{"formula": "C4H4ClN3", "sg": "Cmce, no. 64", "xc": "r2SCAN+rVV10", "number of electrons in occupied 3p states per Cl atom": 5.1, "Cl 3p-band center vs. VBM (occupied states) [eV]": -3.78}
{"formula": "Pt5SiBi", "sg": "P4/mmm, no. 123", "xc": "r2SCAN", "number of electrons in occupied 6p states per Bi atom": 2.9, "centre of gravity of the occupied Bi 6p states with respect to the Fermi energy [eV]": -5.29}
{"formula": "La5YAu6", "sg": "Immm", "xc": "r2SCAN", "number of electrons in occupied 5d states per Au atom": 9.6, "centre of gravity of the occupied Au 5d states with respect to the Fermi energy [eV]": -4.88}
{"formula": "antifluorite Na2Se", "sg": "Fm-3m", "xc": "r2SCAN+rVV10", "number of electrons in occupied 4p states per Se atom": 5.4, "Se 4p-band center vs. VBM (occupied states) [eV]": -0.65}
{"formula": "RhSi3P2", "sg": "P1, no. 1", "xc": "r2SCAN", "number of electrons in occupied 4d states per Rh atom": 8.3, "Rh 4d-band center vs. VBM (occupied states) [eV]": -3.09, "number of electrons in occupied 3p states per Si atom": 2.6, "Si 3p-band center vs. VBM (occupied states) [eV]": -3.94, "number of electrons in occupied 3p states per P atom": 3.6, "P 3p-band center vs. VBM (occupied states) [eV]": -3.91}
{"formula": "C8H10BaN2O7", "sg": "C2/c, no. 15", "xc": "r2SCAN+rVV10", "number of electrons in occupied 2p states per N atom": 3.1, "N 2p-band center vs. VBM (occupied states) [eV]": -5.07, "number of electrons in occupied 1s states per H atom": 0.6, "H 1s-band center vs. VBM (occupied states) [eV]": -5.70}
{"formula": "SnAsSe4", "sg": "C2/m, no. 12", "xc": "r2SCAN+rVV10", "number of electrons in occupied 4p states per Se atom": 4.3, "centre of gravity of the occupied Se 4p states with respect to the Fermi energy [eV]": -2.44}
{"formula": "ZrMo2Fe9", "sg": "R-3m", "xc": "r2SCAN", "number of electrons in occupied 4d states per Zr atom": 3.1, "centre of gravity of the occupied Zr 4d states with respect to the Fermi energy [eV]": -2.50, "number of electrons in occupied 4d states per Mo atom": 5.4, "centre of gravity of the occupied Mo 4d states with respect to the Fermi energy [eV]": -2.33, "number of electrons in occupied 3d states per Fe atom": 6.7, "centre of gravity of the occupied Fe 3d states with respect to the Fermi energy [eV]": -2.62}
{"formula": "La2Mg4RuCu", "sg": "Amm2, no. 38", "xc": "r2SCAN", "number of electrons in occupied 3d states per Cu atom": 9.8, "centre of gravity of the occupied Cu 3d states with respect to the Fermi energy [eV]": -3.18}
{"formula": "C19H15FO2", "sg": "P-1, no. 2", "xc": "r2SCAN+rVV10", "number of electrons in occupied 2p states per C atom": 2.8, "C 2p-band center vs. VBM (occupied states) [eV]": -4.80, "number of electrons in occupied 1s states per H atom": 0.7, "H 1s-band center vs. VBM (occupied states) [eV]": -5.69, "number of electrons in occupied 2p states per O atom": 4.6, "O 2p-band center vs. VBM (occupied states) [eV]": -4.63}
{"formula": "Cs2YScTe4", "sg": "P2/m, no. 10", "xc": "r2SCAN+rVV10", "number of electrons in occupied 5p states per Te atom": 4.9, "Te 5p-band center vs. VBM (occupied states) [eV]": -1.81}
{"formula": "La10Ga3Bi3", "sg": "P-62m, no. 189", "xc": "r2SCAN", "number of electrons in occupied 5d states per La atom": 2.1, "centre of gravity of the occupied La 5d states with respect to the Fermi energy [eV]": -1.37, "number of electrons in occupied 4f states per La atom": 0.1, "centre of gravity of the occupied La 4f states with respect to the Fermi energy [eV]": -1.03, "number of electrons in occupied 4s states per Ga atom": 1.2, "centre of gravity of the occupied Ga 4s states with respect to the Fermi energy [eV]": -5.55}
{"formula": "C24H20FeN10O2", "sg": "P-1, no. 2", "xc": "r2SCAN+rVV10", "number of electrons in occupied 2p states per N atom": 3.4, "N 2p-band center vs. VBM (occupied states) [eV]": -5.24, "number of electrons in occupied 1s states per H atom": 0.6, "H 1s-band center vs. VBM (occupied states) [eV]": -7.70}
{"formula": "CsMoO3(IO3)", "sg": "Pna2_1, no. 33", "xc": "r2SCAN", "number of electrons in occupied 5p states per Cs atom": 6.0, "Cs 5p-band center vs. VBM (occupied states) [eV]": -5.69, "number of electrons in occupied 4d states per Mo atom": 3.4, "Mo 4d-band center vs. VBM (occupied states) [eV]": -3.87, "number of electrons in occupied 5p states per I atom": 2.2, "I 5p-band center vs. VBM (occupied states) [eV]": -4.90}
{"formula": "Sr2ZnSn3", "sg": "P6_3/mmc, no. 194", "xc": "r2SCAN", "number of electrons in occupied 3d states per Zn atom": 10, "centre of gravity of the occupied Zn 3d states with respect to the Fermi energy [eV]": -7.95, "number of electrons in occupied 5s states per Sn atom": 1.6, "centre of gravity of the occupied Sn 5s states with respect to the Fermi energy [eV]": -7.84, "number of electrons in occupied 5p states per Sn atom": 3.5, "centre of gravity of the occupied Sn 5p states with respect to the Fermi energy [eV]": -2.67}
{"formula": "Sc2AuS", "sg": "Cmcm, no. 63", "xc": "r2SCAN", "number of electrons in occupied 3d states per Sc atom": 1.9, "centre of gravity of the occupied Sc 3d states with respect to the Fermi energy [eV]": -2.79, "number of electrons in occupied 5d states per Au atom": 9.5, "centre of gravity of the occupied Au 5d states with respect to the Fermi energy [eV]": -5.41, "number of electrons in occupied 3p states per S atom": 4.8, "centre of gravity of the occupied S 3p states with respect to the Fermi energy [eV]": -5.31}